Calculated properties

cubic La2Pd2O7 (Fd-3m); r2SCAN; electron density of states mass: 1.8 m_e; effective density of conduction states at 300 K: 6e+19 per cm³; distance to the next conduction band: 0.00 eV; hole mass: 2.1 m_e; hole density of states mass: 6.6 m_e; effective density of valence states at 300 K: 4.3e+20 per cm³
orthorhombic Nb3Ru3Ir2 (Pmmm); r2SCAN; bulk modulus: 276 GPa